[HSE06 on r²SCAN geometries] amorphous In-Ga-Zn oxide (In:Ga:Zn = 3:2:1), Zn atom (bonded to 4 O; 3.43 Å from the defect) at an O vacancy holding two H (charge +2; as one H on metal and a hydroxyl; the missing O was bonded to 2 In, 1 Ga and 1 Zn; nearest metals Ga at 1.9 Å, Zn at 2.4 Å, In at 2.7 Å, In at 3.0 Å and In at 3.7 Å) (remark: such values missed their lab check; a learned potential made the glass): ⁶⁷Zn C_Q = 34.1 MHz
[LDA on r²SCAN+rVV10 geometries] a free-standing (001) film of 6 cation layers cut from tetragonal (P42/nmc) Hf0.5Zr0.5O2, indexed on a 3.6 × 3.6 × 5.2 Å cell, Hf and Zr in alternate planes, at -1.5% biaxial strain, bare (remark: not checked against measurements): surface energy σ (mean of both faces, relative to the equally strained crystal) = 1.69 J m⁻², energy above the unstrained bulk P21/c phase = 519.6 meV per cation, energy of the bulk counterpart under the same strain above the strain-free bulk P21/c phase = 81.4 meV per cation, magnitude of the vacuum-level offset between the two faces = 0.00 eV
[HSE06//r²SCAN+rVV10] rearranged configuration of F-bearing a-SiO2 after F-for-O substitution (2.8 O nm⁻², 2 F per O), 1.45 nm² cell (remark: one patch of a glass that a learned potential made): valence band maximum of the slab's upper half relative to vacuum = -10.37 eV, lowest empty level of the top half of the slab, measured from vacuum = -1.94 eV
[rev-vdW-DF2//r²SCAN+rVV10] Si(100)-2×1:H, with a single H on every dimer atom, reaction Si-H* + MoCl5 → Si-MoCl4* + HCl, 1.18 nm² cell (remark: r2SCAN+rVV10 missed its lab check on barriers): ETS − EIS, with the adsorbed state as initial state (IS) = 0.74 eV, transition-state energy referenced to the reactants at infinite separation = 0.02 eV
[r²SCAN-D4//ωB97X-D3(BJ)] gas-phase dissociative ionization e⁻ + GeCl4(PMe3) → GeCl4⁺ + PMe3 + 2 e⁻ (remark: not checked against measurements): thermochemical threshold at 0 K = 11.56 eV
[RPBE//rev-vdW-DF2] Ru(10-11) slab with a SiH3 adsorbate layer, 0.93 nm² cell (remark: at best metastable in rev-vdW-DF2): E_f per adsorbate at 1.1 nm⁻² (average, referenced to SiH4(g) and H2(g)) = -1.98 eV, E_f per adsorbate at 2.2 nm⁻² (average, referenced to SiH4(g) and H2(g)) = -1.91 eV, E_f per adsorbate at 3.2 nm⁻² (average, referenced to SiH4(g) and H2(g)) = -1.83 eV, E_f per adsorbate at 4.3 nm⁻² (average, referenced to SiH4(g) and H2(g)) = -1.75 eV, E_f per adsorbate at 5.4 nm⁻² (average, referenced to SiH4(g) and H2(g)) = -1.53 eV, E_f per adsorbate at 6.5 nm⁻² (average, referenced to SiH4(g) and H2(g)) = -1.05 eV
[rev-vdW-DF2] solid Mo(C5Me5)(CH2SiMe3)O2 (CH2SiMe3 has SMILES C[Si](C)(C)[CH2-]), molecular crystal, space group Pnma, 4 formula units per primitive cell, hypothetical packing copied from the W analogue: calculated density = 1.459 g/cc, shortest lattice parameter = 9.294 Å, median(a, b, c) = 11.935 Å, largest lattice constant = 14.378 Å
[PBE0-D4//rev-vdW-DF2] solid W(C5H5)(CF3)(CO)3 (CF3 has SMILES F[C-](F)F), molecular crystal, space group P1, 1 formula unit per primitive cell, hypothetical packing copied from the Mo analogue (remark: the same calculation in rev-vdW-DF2 missed its lab check on differences between like compounds): magnitude of the static lattice energy (vibrations neglected) = 93.0 kJ/mol, molar enthalpy of sublimation at T = 298 K = 88.0 kJ/mol, D4 contribution to ΔE_sub (static) = 82.4 kJ/mol
[PBEsol + Boltzmann transport with a constant mean free path] Ca3Ir4Si4 (I-43m), r2SCAN structure (remark: not checked against measurements): transverse orbital magnetoresistance Δρ/ρ at Bλ = 100 T nm (averaged over three axes) = 2.4 %, transverse orbital magnetoresistance Δρ/ρ at Bλ = 1000 T nm (averaged over three axes) = 64 %, orbital Δρ∥/ρ0 averaged over three axes at Bℓ = 100 T·nm = 1.5 %, orbital Δρ∥/ρ0 averaged over three axes at Bℓ = 1000 T·nm = 32 %
[PBE0-D3(BJ)//ωB97X-D3(BJ)] the product complex of the gas-phase reaction HF + Si(OH)3(Si(OH)3) → SiH(OH)3 + SiF(OH)3, singlet; second reactant: a molecular model of an oxygen vacancy, which is an Si-Si bond; surface modeled: silica (remark: not checked against measurements): ΔH_298 with respect to the isolated reactants = -206.1 kJ/mol
[r²SCAN on r²SCAN+rVV10 geometries] bare NiSi(010), in the setting Pnma, whose b is the shortest axis, S atom (bonded to H and C, and to Ni of the surface) of intact adsorbed EtSH, coverage 0.89 per nm² (remark: the thin slab distorts; the surface is metastable, as it has a lower form; at best metastable, as a reacted form is lower): Bader charge on S in the ground state = 0.03 e, QTAIM charge of S in the presence of the core hole, including the hole's charge = -0.11 e, increase in the adsorbate's Bader electron population with the core hole (an overestimate of the charge transfer) = 0.56
[HSE06-D3//r²SCAN+rVV10] CO2 adsorbed on Si0.5Ge0.5(100), with OH on each dimer's Si and H on its Ge, on alternate sides of the row, coverage 0.82 per nm², intact (remark: not checked against measurements; one random arrangement of the alloy; at best metastable, as a reacted form is lower in r2SCAN+rVV10): electronic adsorption energy ΔE_ads, exothermic negative = -0.34 eV
[HSE06 on r²SCAN geometries] amorphous multicomponent oxide with In, Ga and Zn cations in a mole ratio of 3:1:1, Ga atom (bonded to 4 O; 3.33 Å from the defect) at an O vacancy holding one H (charge -1; as H on metal; the missing O was bonded to 2 In and 2 Zn; nearest metals Zn at 2.0 Å, In at 2.3 Å, In at 2.4 Å, Ga at 2.5 Å and Zn at 2.6 Å) (remark: such values missed their lab check; a learned potential made the glass; it may ionize in a larger cell; metals trap two of the electrons, and in HSE06 such forms are almost never as stable as charge +1): gallium-71 quadrupolar coupling C_Q = -17.0 MHz
[optB88-vdW//rev-vdW-DF2] AlCl adsorbed on Al/Ni-terminated NiAl(110) (remark: the same calculation in rev-vdW-DF2 missed its lab check): adsorbate binding energy (negative = attractive) = -2.26 eV, E_form (ref. Al(s), HCl(g), H2(g)) = -2.06 eV
[one-shot HSE06 on r²SCAN+rVV10 orbitals and geometries] substrate-free HfO2 film 5 cation layers thick, cut parallel to the (101) plane of the tetragonal P42/nmc crystal, indexed on a 3.6 × 3.6 × 5.2 Å cell, with 3 HCl taken up on each face per 45 Å² cell (remark: not checked against measurements; it may have no barrier to the lower form; some molecules are loosely bound and turn easily; sensitive to the arrangement of H; only metastable; the k-mesh can miss a band edge): mean ionization potential (IP) of the top and bottom surfaces = 8.55 eV, E_vac − E_CBM averaged over both faces = 2.75 eV, calculated energy gap (counting any surface states) = 5.80 eV
[PBEsol on r²SCAN+rVV10 geometries] shorted metal-ferroelectric-metal structure of Pca2_1 Hf0.5Zr0.5O2(001) with W(110) as top and bottom electrodes, 8 cation planes thick, ordered alloy, bcc W strained to fit the film, abrupt single-domain model, polarization counted from cubic fluorite, with La in place of all the outermost cations and 1/2 O removed for each outermost cation at its top interface, polarized away from the top interface (remark: not checked against measurements): change in electron barrier height at the top interface relative to the stoichiometric interface = 0.60 eV